[transition-state theory on optB88-vdW//r²SCAN+rVV10] amorphous Ta₂O₅ (4.7 OH per nm²) with Ru(tmm)(CO)₃ chemisorbed as O-Ru(CO)₃(tmm·H)* via H transfer from O-H* to the tmm ligand, reaction Ru(CO)3(tmm·H)* + H2 → Ru(CO)2(tmm·H)(H2)* + CO, 1.27 nm² cell, gas at 10 Pa (remark: not checked against measurements; a lower path may exist; one patch of a glass that a learned potential made; the slab has a lower form; with estimated vibrations): log10 of the rate constant of the reaction from the adsorbed state in s⁻¹ (250 °C) = -1.1
[rev-vdW-DF2] W substituting for one Al atom in the outermost atomic layer of Al-terminated Al₃Ta(110): height of W above the clean surface's top atoms = 0.01 Å, displacement of W from the lattice site = 0.01 Å, distance from W to the nearest Al = 2.64 Å, distance from W to the nearest Ta = 2.73 Å, Bader charge of W = -1.68 e, largest displacement of a host atom = 0.14 Å
[harmonic transition-state theory on rev-vdW-DF2] H transfer from adsorbed HCOOH to adsorbed acac, giving Hacac* + HCOO*, on Ir(211), Hacac: acetylacetone (enol), acac: acetylacetonate (remark: this method missed its lab check on barriers; the saddle is mainly another motion than the bond's breaking): log10 of the forward rate constant in s⁻¹ (200 °C, per site at unit coverages) = 8.0, log10 of the forward rate constant in s⁻¹ (300 °C, per site at unit coverages) = 8.7, log10 of the forward rate constant in s⁻¹ (400 °C, per site at unit coverages) = 9.2, log10 of the backward rate constant in s⁻¹ (300 °C, per site at unit coverages) = 4.7
[r2SCAN] monoclinic HfO2 (space group P21/c), Cu on Hf's site, net spin 2 μB at charge -1 and 1 μB at charge -2, in a metastable form at charge -1 (remark: this method missed its lab check): transition level above valence band (-1/-2) = 1.31 eV, transition level below conduction band (-1/-2) = 3.28 eV
[HSE06 on r²SCAN geometries] a-InGaZnO₄ cooled at a rate of 3 × 10¹² K/s, O atom (bonded to 1 In, 1 Ga and 2 Zn at 1.85 to 2.21 Å), defect-free, quenched sample 1 (remark: such values missed their lab check; a learned potential made the glass): quadrupole coupling C_Q of ¹⁷O = 3.33 MHz
[HSE06 on r²SCAN+rVV10 geometries] nonpolar orthorhombic Pbcn polymorph of HfO₂ at cation fractions of 6.25% La and 6.25% Nb, stress-free, one quasi-random Hf28La2Nb2O64 cell (remark: not checked against measurements): highest filled level relative to the polar Pca21 phase's (aligned at the anions) = -0.28 eV, lowest empty level relative to the polar Pca21 phase's (aligned at the anions) = 0.18 eV
[r2SCAN] amorphous oxide of In and Zn in the atomic ratio 1:1, O atom (bonded to 2 In and 2 Zn; 2.92 Å from the defect) at interstitial H (charge +1; as a hydroxyl; nearest metals Zn at 2.4 Å, In at 2.5 Å, Zn at 2.6 Å, In at 2.6 Å and In at 2.7 Å) (remark: such values missed their lab check; a learned potential made the glass): quadrupole coupling C_Q of ¹⁷O = 2.55 MHz, field-gradient asymmetry η = 0.11
[r²SCAN+rVV10] ferroelectric Pca2_1 Hf₀.₅Zr₀.₅O₂(001) film sandwiched between O-terminated IrO₂(100) electrodes under short-circuit conditions, 8 cation planes thick, ordered alloy, rutile IrO2 strained to fit the film, abrupt single-domain model, polarization counted from cubic fluorite, planes counted from the interface that the polarization points away from (remark: not checked against measurements; the film became distorted at an interface): density of states at the Fermi level in cation plane 7 = 0.0028 per eV per cation, density of states at the Fermi level in cation plane 8 = 0.048 per eV per cation
[HSE06 on r²SCAN geometries] am-In₂O₃, metal atom (of those within 4 Å) whose 1s level changes most at an O vacancy (charge +2) (remark: such values missed their lab check, which had only other elements; a learned potential made the glass; some sites aren't minima in HSE06; some sites include a lasting rearrangement of the glass): size of the quadrupole coupling C_Q of ¹¹⁵In (mean over 16 sites where that is In) = 281 MHz, size of the quadrupole coupling C_Q of ¹¹⁵In (lowest of 16 sites where that is In) = 175 MHz, size of the quadrupole coupling C_Q of ¹¹⁵In (highest of 16 sites where that is In) = 399 MHz, scatter (1σ) of the size of the quadrupole coupling C_Q of ¹¹⁵In (over 16 sites where that is In) = 73 MHz, size of the quadrupole coupling C_Q of ¹¹⁵In (mean over the 3 sites where it's bonded to 4 O) = 294 MHz, size of the quadrupole coupling C_Q of ¹¹⁵In (mean over the 13 sites where it's bonded to 5 O) = 278 MHz
[transition-state theory on rev-vdW-DF2//r²SCAN+rVV10] OH-terminated amorphous SiO₂ (4.1 OH nm⁻²), reaction Ru(tmm)(CO)3 → Ru(tmm)(CO)2* + CO (Ru(tmm)(CO)3 = tricarbonyl(trimethylenemethane)ruthenium) at a full inhibitor layer of 1,3-dimethylimidazol-2-ylidene (bound by IMe + H* → C5H9N2*; 0.7 per nm²), 1.45 nm² cell, gas at 10 Pa (remark: not checked against measurements; from a constrained structure, not a true saddle; one patch of a glass that a learned potential made; the slab has a lower form; with estimated vibrations): log10 of the net rate per site in s⁻¹, ignoring competing reactions (150 °C) = -14.4, log10 of the net rate per site in s⁻¹, ignoring competing reactions (250 °C) = -12.0, log10 of the net rate per site in s⁻¹, ignoring competing reactions (350 °C) = -10.3
[r²SCAN with half a core hole] amorphous oxide of In and Ga in the atomic ratio 1:1, O atom (neighbours Ga at 1.88 Å (which has 3 O), In at 2.12 Å (6 O), In at 2.17 Å (6 O); 3.1 Å from the defect) at an O vacancy (charge 0; the missing O was bonded to 1 In and 2 Ga; nearest metals Ga at 1.5 Å, Ga at 1.6 Å, In at 2.3 Å, In at 3.5 Å and Ga at 3.6 Å) (remark: such values missed their lab check; a learned potential made the glass; includes a lasting rearrangement of the glass): shift of the onset of the O K-edge absorption (relative to the same atom without the defect) = -0.35 eV, shift of the centroid of the O K-edge absorption (relative to the same atom without the defect) = -0.05 eV
[ωB97M-V//ωB97X-D3(BJ)] the gas-phase dissociative electron attachment e⁻ + C2F3I → C2F3 + I⁻, parent molecule: trifluoroiodoethylene (remark: not checked against measurements): thermochemical threshold energy at 0 K = -0.05 eV
[r²SCAN+rVV10] NiCl₂(101̄4) facet, top Ni atom (originally bonded to 5 Cl) carrying 1 CF3COO (the surface has 1 Cl fewer), 1.44 nm² cell: Bader charge of the Ni atom = 1.18 e, total Bader charge of the ligands = -0.70 e, outward displacement of the Ni atom = 0.09 Å, length of the Ni atom's shortest bond to the surface = 2.33 Å, number of the Ni atom's remaining bonds to the surface = 4
[rev-vdW-DF2//r²SCAN+rVV10] β-Si3N4(0001) with 6.0 NH2 and 6.0 NH per nm², reaction Ru(chd)(CO)3 → Ru(chd)(CO)2* + CO (neutral ligand's displacement; chd = 1,3-cyclohexadiene), 1.50 nm² cell (remark: not checked against measurements): adsorption energy before reaction (negative if bound) = -0.51 eV, reaction energy (from the separated reactants to the separated products) = 0.57 eV, reaction energy (from the separated reactants to the separated products, at the best site found) = 0.50 eV, reaction energy (from the separated reactants to the adsorbed products, before desorption) = 0.52 eV, desorption energy of the gaseous product = 0.05 eV
[ωB97M-V//ωB97X-D3(BJ)] the gas-phase dissociation TiF4(NH3)⁺ (in loosely held pieces) → TiF4⁺ + NH3 (remark: not checked against measurements): dissociation energy at 0 K = 4.78 eV
[a collision-limit estimate on r²SCAN-D4//PBE0-D3(BJ) with Lindemann falloff] gas-phase reaction Si(CH3)3(N(C(CH3)(NCH3))(CH3)) → Si(CH3)3(N(C(CH3)(N))(CH3)) + CH3 (remark: not checked against measurements): log10 of an upper bound on the rate constant in s⁻¹ (300 °C, in 100 Pa of N2) = -7.5